Mg6AuBi2 (P-62m) / PET-OMat-S (machine-learned potential) / shear modulus (VRH average) 15.96 GPa / isotropic Young's modulus in the Voigt–Reuss–Hill (VRH) scheme 42.79 GPa / C11 68.67 GPa / C12 35.02 GPa / C13 32.47 GPa / C33 65.78 GPa
Hf4Ni2AsP (P-1) / MACE-MPA-0 (machine-learned potential) / shear modulus (VRH average) 72.90 GPa / isotropic Young's modulus in the Voigt–Reuss–Hill (VRH) scheme 188.3 GPa / highest zone-center phonon frequency of the computed cell 303.8 cm-1 / enthalpy of mixing ΔH_mix from the P21/m end members Hf2NiP and Hf2NiAs 2.078 meV/atom / Voigt-Reuss-Hill Poisson ratio ν_VRH 0.291 / longitudinal acoustic velocity (polycrystalline average) 4.601 km/s
Ir3Zn (11-20) surface (P-6m2), 5.4 Å film / LDA / vacuum work function 4.8 eV
Ca2PbBr6 (10-10) surface (P-31m), 12.6 Å film / PBEsol / ionisation energy 6.4 eV
Hf3TiMo4N4 (I4mm) / PBEsol / incompressibility 270 GPa
Ta2Co6B (Fm-3m), N incorporated on the B sublattice, 1 in 4 / PBEsol / substitution energy E_sub 0.5 eV
Cs2GeCl4Br2 (101) surface (I4/mmm), 11.9 Å film / r²SCAN / ionisation energy 6.5 eV
YAuGa6 (P4/mmm), neutral interstitial C, 32-atom cell, from the pure elements / PET-OMat-S (machine-learned potential) / defect formation energy 5.1 eV
V8Cr (100) surface (I4/mmm), 13.3 Å film / PBEsol / vacuum work function 3.9 eV
SnPt3SSe7 (P3m1) / HSE06+D3(BJ) / N(E) within ~0.4 eV of EF 0.065 states/eV per atom
HgAl2Po4 (I-4), neutral Al vacancy (site 1 of 2), 35-atom cell, from the pure elements / r²SCAN (remark: doubtful) / defect formation energy 2.6 eV
Fe6ZrGe4 (0001) surface (R-3m), 6.6 Å film / PBEsol (remark: not the ground state) / surface energy σ 1.8 J/m²
Sc4AsSb3 (Cmmm), Ge incorporated on the As sublattice, 1 in 4 / r²SCAN / N(E) within ~0.4 eV of EF 0.176 states/eV per atom
AgHS (110) surface (Ama2), 10.8 Å film / r²SCAN / EA 3.6 eV
ScGa (100) surface (Cmcm), 4.0 Å film / PBEsol / surface energy σ 1.6 J/m²
SrLaAuGe (F-43m), (110) surface, 5.3 Å film / HSE06 (remark: doubtful: it includes the strain energy of another functional's geometry) / surface energy σ 0.6 J/m²
La2TiRh4Si3 (C222) / r2SCAN+SOC / N(E) within ~0.4 eV of EF 0.645 states/eV per atom
zinc-blende AlN, Cr incorporated on the Al sublattice, 1 in 27 / vdW-DF-cx / net magnetic moment of the simulation cell (spin only) 3 μ_B / maximum spin magnetic moment on a single atom 2.473 μ_B
Ru2B3 (P6_3/mmc) / vdW-DF3-opt1 / N(E) within ~0.4 eV of EF 0.211 states/eV per atom
Ca5Mg (110) surface (P4/mmm), 5.6 Å film / MEAM (force field) / surface energy σ 0.5 J/m²
Cd5ZnO6 (C2/m) / r2SCAN+rVV10+SOC / calculated energy gap between occupied and unoccupied states 0.184 eV
Y2MnGa3 (P63/mmc), (10-10) surface, 9.5 Å film / r2SCAN+rVV10 / N(E) within ~0.2 eV of EF 0.412 states/eV per atom / electron spin polarization in an energy window around EF 4.70 % / maximum spin magnetic moment on a single atom 3.887 μ_B
Ba2SeH2 (P-3m1), neutral H interstitial, 30-atom cell, from the pure elements / PBEsol / defect formation energy 1.5 eV
BaSc2S3 (P-3m1), Ta incorporated on the Sc sublattice, 1 in 8 / LDA / N(E) within ~0.4 eV of EF 0.414 states/eV per atom
HfTiN2 (11-20) surface (P6_3/mmc), 6.1 Å film / r²SCAN / vacuum work function 3.5 eV
Pt3Au2Cu4 (C2/m) / HSE06 (remark: doubtful: it includes the strain energy of another functional's geometry) / enthalpy of formation -0.1 eV per atom
ZrTaC2 (100) surface (P4/nmm), 9.6 Å film / HISS / calculated E_gap 0.0 eV
Ga4Al2N5P (R3), As incorporated on the N sublattice (site 3 of 3), 1 in 10 / PBEsol / substitution energy E_sub 2.6 eV
wolframite-type MgWO4 (P2/c), Y substituting for W, 1 in 8 / optB86b-vdW (remark: doubtful: it includes the strain energy of another functional's geometry) / substitution energy E_sub 4.0 eV
TaWMo2N4 (P-3m1) / r2SCAN+D3(BJ) / N(E) within ~0.4 eV of EF 0.346 states/eV per atom
SrIrCoSi2 (100) surface (I-4m2), 6.0 Å film / optB88-vdW (remark: doubtful: it includes the strain energy of another functional's geometry) / surface energy σ 1.8 J/m²
Pt4Bi3SbSe4 (Cm) / BEEF-vdW / enthalpy of mixing ΔH_mix from the Pmn21 end members PtSbSe and PtBiSe -2.473 meV/atom